DFT results

Within DD-PBE0 on HSE06 geometries, a missing oxygen atom in zircon (O4SiZr) (charge -1, spin 1/2, about Cs symmetry, nucleus: Zr with 7 O at 2.21 to 2.37 Å, with the most spin) (remark: hardly checked against measurements for such a metal; much of the isotropic part may be the PAW potential's error; the isotropic part is numerically unsure by about 3 MHz; the orbital term is left out, and may be large; the isotropic part lacks core polarization) is found to have an isotropic component of the ⁹¹Zr hyperfine tensor of 150 MHz. a near-interface Si dangling bond with three C back-bonds at Al2O3/4H-SiC(0001) (0.8 Å into the 4H-SiC from interface 1, the Si face, (0001), of 4H-SiC against Al2O3, total charge 0, reaction: Si• + H2O → Si-OH + H) was studied in HSE (remark: one path at one site in one model; an end point may not be fully relaxed; more than one step, with one saddle converged; not checked against measurements), where its forward barrier height equals 0.27 eV. Within a mean-field microkinetic model on rev-vdW-DF2 (worse than guessing on published processes), thermal ALD of Ni2Si on Ni-terminated δ-Ni2Si(100) (axes b < a < c) from Ni(CH2CHCH2)Cp, then SiH4 (doses: 10 Pa for 2 s then 100 Pa for 10 s, with 5 s purges) (remark: this model missed its lab check; growth from the precursor alone may be false; the precursor already loosens a ligand as it lands; the model has no sink for the precursor's carbon, so any that stays limits growth; saturation is unsure, as dense layers rebuild the surface; no growth of Ni2Si, with solid C favoured; that may be false, as this functional puts deposition too far uphill) is found to have a net Ni atom uptake per ALD cycle at 100 °C of 0.00 atoms/nm², a net Si atom uptake per ALD cycle at 100 °C of 0.00 atoms/nm², a net Ni atom uptake per ALD cycle at 200 °C of 0.00 atoms/nm², a net Si atom uptake per ALD cycle at 200 °C of 0.00 atoms/nm², a net Ni atom uptake per ALD cycle at 300 °C of 0.00 atoms/nm² and a net Si atom uptake per ALD cycle at 300 °C of 0.00 atoms/nm². Ba(H2O)9²⁺ + F⁻ = BaF(H2O)7⁺ + 2 H2O (aqueous) was studied in PBE0-D3(BJ)/SMD//B3LYP-D4 with 12 explicit outer waters (remark: the same calculation in ωB97M-V/SMD missed its lab check; the method's mean absolute error on like measurements is 2.2 log units), where its lg K for complex formation at 25 °C equals 1.3. a two-layer H-MoTe2 slab in parallel orientation shearing from AbA-BcB to AbA-CaC stacking order (biaxially strained by +4%, stacking written from the bottom layer up, anion sites capitalized) was studied in r²SCAN+rVV10 (remark: not checked against measurements), where its lattice constant (fixed at the monolayer value under this strain) equals 3.678 angstrom, its electrostatic potential step change (top − bottom, in vacuum) equals 140.8 mV, its switchable out-of-plane polarization P_2D (half the absolute change in dipole per area) equals 0.623 pC/m, its layer-layer binding energy equals 20.54 meV/Å², its E_barrier for interlayer sliding equals 22.85 meV per unit cell and its barrier height per unit area along the sliding path equals 1.951 meV/Å². Within B3LYP-D4/C-PCM, the second intermediate in the aqueous cleavage of the Ge-Cl bond of Ge(OH)3-Cl by H3PO4 (3 further explicit waters, etchant at 1 mol/L, associative path; at this point: adduct) is found to have a distance between the central Ge and the leaving Cl of 2.342 angstrom. Within DD-PBE0 on HSE06 geometries, C on Si's site next to Zn on Si's site in diamond cubic Si (Fd-3m) (charge -1, spin 1/2, about Cs symmetry, nucleus: Zn with 1 C at 2.12 Å and 3 Si at 2.42 to 2.53 Å, part of the defect, 2.51 Å from the atom with the most spin) (remark: the isotropic part lacks core polarization) is found to have a ⁶⁷Zn isotropic hyperfine interaction A_iso of -12.5 MHz and a b(⁶⁷Zn) (hyperfine convention A∥ = a + 2b) of 8.08 MHz. An In atom (bonded to 6 O; to 5 O without the defect; 3.07 Å from the defect) at an O vacancy (charge +2; the missing O was bonded to 2 In and 1 Ga; nearest metals In at 2.1 Å, Ga at 2.4 Å, In at 2.8 Å, In at 3.1 Å and In at 3.5 Å) in amorphous In-Ga oxide (In:Ga = 3:1) was studied in r²SCAN (remark: not checked against measurements; a learned potential made the glass; includes a lasting rearrangement of the glass; without the cell's charged background, about 0.2 eV higher per unit of positive charge; with the core hole its sign may differ), where its ΔEB(In 1s, initial state) with respect to the pristine-film In average equals 0.35 eV and its initial-state In 1s core-level shift (CLS) from the same atom's binding energy in the pristine structure equals -0.23 eV. Within r²SCAN+rVV10, the reaction Si2Cl6 → Si2Cl6* (between the inhibitors) at a full inhibitor layer of (dimethylamino)trimethylsilane (bound by SiMe3(NMe2) → SiC5H14N* + ½ H2; 2.0 per nm²) on bare tungsten(110) (1.48 nm² surface unit cell) (remark: not checked against measurements; other bonds change too; the inhibitors move aside, over an unknown barrier) is found to have an adsorbed-product state energy with respect to the isolated reactants of -1.87 eV. Mo on Ta's site in TaN (P-6m2) (rich limits set by the pure elements or spontaneous vacancies, ignoring other compounds) was studied in PBEsol on r²SCAN geometries (remark: not checked against measurements), where its dissolution energy of Mo from bulk Mo (Ta-rich) equals 1.35 eV and its dissolution energy of Mo from bulk Mo (N-rich) equals -1.31 eV. Within HSE06 on r²SCAN geometries, an O atom (bonded to 2 Ga and 2 Zn at 1.89 to 2.08 Å) in low-density non-crystalline InGaZnO4 (mass density 4.75 g/cm³) (defect-free, melt-quenched sample 7) (remark: such values missed their lab check; a learned potential made the glass) is found to have an electric quadrupole coupling constant C_Q of the O-17 nucleus of -3.09 MHz. Within r²SCAN + Landauer transport, Al substituting for Cu at the asymmetric 37° grain boundary (-4 -3 5)/(-1 0 1) in θ-CuAl2 (most stable configuration found, antisite areal density 1.73 nm⁻²) (remark: this method missed its lab check on pure metals' clean boundaries; includes any change in the boundary's own structure) is found to have an excess specific resistance relative to the clean boundary of -0.049 fΩ m². a vacancy of Mo beside a vacancy of S in free-standing monolayer 2H-MoS2 was studied in r²SCAN+rVV10 (remark: not checked against measurements), where its formation energy of the uncharged defect relative to body-centred cubic molybdenum and alpha-sulfur equals 8.26 eV, its defect formation energy in the neutral charge state, Mo-rich limit equals 6.87 eV and its defect formation energy in the neutral charge state, S-rich limit equals 5.48 eV. N on O's site next to interstitial F in alpha-quartz SiO2 (P3221) (charge -1, spin 1/2, about C1 symmetry) was studied in PBEsol on HSE06 geometries, where its net unpaired spin on all fluorine atoms combined equals 0.11 electrons, its net unpaired spin on all nitrogen atoms combined equals 0.79 electrons, its net unpaired spin on all oxygen atoms combined equals 0.08 electrons and its net unpaired spin on all silicon atoms combined equals 0.02 electrons. Within LAK ΔSCF on r²SCAN geometries, an In atom (neighbours O at 2.10, 2.10, 2.10, 2.13 and 2.22 Å; nearest metal Ga at 2.99 Å) in a-In–Ga–Zn–O with cation ratio In:Ga:Zn = 1:2:1 (defect-free, melt-quenched sample 2) (remark: not checked against measurements; a learned potential made the glass) is found to have an In 3d BE shift vs. mean In BE of the defect-free film of 0.14 eV. Phosphorus replacing beryllium in wurtzite BeO (P63mc) (charge state +3, free-carrier scattering neglected, defect concentration 1 × 10²⁰ cm⁻³, directionally averaged) was studied in HSE06 (partly with r²SCAN force constants) + T-matrix and Boltzmann transport (remark: the same calculation in r2SCAN missed its lab check on dopants that give free carriers; the defect's scattering is probably a little low; from a small supercell, whose images affect the defect strongly; the force constants are rough), where its lattice thermal conductivity κL at 200 K equals 232 W m-1 K-1, its lattice thermal conductivity κL at 400 K equals 120 W m-1 K-1 and its lattice thermal conductivity κL at 600 K equals 88.5 W m-1 K-1.